## NiCo2Pd (P3m1)
HSE12s results
density of states within about 0.4 eV of the Fermi level: 0.392 states/eV per atom
spin polarisation near the Fermi level: -48.64 %
largest spin moment on one atom: 2.144 μB